Simulation summary

| crystal | space group | system | functional | remark | result |
|---|---|---|---|---|---|
| Cu1 In5 Ni6 | P-6m2 | Ga(In) (site 2 of 4), 1 in every 15 substituted | GGA-PBEsol | - | substitution energy E_sub -0.4 eV |
| Ag8 In3 Sr3 | C2/m | Zn(In) (next to 6 Ag and 2 In), 1 in every 6 substituted | GGA-PBEsol | - | substitution energy E_sub 0.3 eV |
| Al2 As1 B1 P2 (100) | I-4m2 | thickness t = 3.6 Å | r2SCAN+D4+SOC | - | calculated band gap 1.9 eV |
| SiBiTe3 | - | neutral Te-on-Bi antisite in a sheet, 30-atom cell | HSE06+SOC | doubtful | cell spin magnetic moment 0.261 μB; maximum local spin moment 0.100 μB; maximum absolute local orbital moment 0.063 μB |
| Al3 Ga3 N7 Sc1 | Cm | - | HSE06 | - | calculated width of the largest electronic gap close to E_F 4.015 eV; calculated energy separation between the highest filled and lowest empty states 4.015 eV |
| Mg4 S2 Se1 Sn1 Te2 | Pm | - | r²SCAN | - | strong optical absorption onset E_onset at 10 μm⁻¹ 2.232 eV; power reflection coefficient at 589 nm 33.72 %; 589 nm refractive index 3.757; Im(ñ) at 589 nm 0.206; 193 nm refractive index 2.046; Im(ñ) at 193 nm 2.166 |
| As1 P3 | P-1 | - | rVV10 | - | average volume per atom 22 Å³ per atom |
| Ca1 I1 Te1 Tl1 | - | S(I) in a sheet, 1 in every 9 substituted | HISS | doubtful | conduction band minimum below the vacuum level 5.7 eV |